Simulation summary

DFT (PBEsol) predicts that VFeO3 (space group R3c) (remark: doubtful) has a magnetic moment of 0.6 μB/atom. As measured, VFeO3 (phase not stated) has a saturation moment per atom of 0.03 μB (4.2 K, at 11 kG, weak net moment, vibrating coil magnetometer).
r2SCAN meta-GGA gives HfCo2Cu (space group P4/mmm) a magnetic moment of 0.2 μB/atom.
r2SCAN+rVV10 predicts that tetragonal MnAg2AuS4 (space group I-42m, tetragonal) (-0.5% isotropic strain within the (001) plane) has a magnetic moment of 0.3 μB/atom.
HSE06 hybrid DFT gives tetragonal GdSnN (space group P4/nmm, tetragonal) (at 0.5 GPa) a magnetic moment of 2.2 μB/atom.
HSE06 hybrid DFT gives tetragonal RhCu (space group P4/mmm, tetragonal) a magnetic moment of 0.6 μB/atom.
DFT (PBEsol) predicts that rhombohedral TaIrCoAl (space group R3m, rhombohedral) has a magnetic moment of 0.0 μB/atom.
r2SCAN meta-GGA gives trigonal InCdVBr6 (space group P312, trigonal) a magnetic moment of 0.2 μB/atom.
LDA (VWN) predicts that rhombohedral La2InFeO6 (space group R-3, rhombohedral) (remark: not the ground state) has a magnetic moment of 0.5 μB/atom.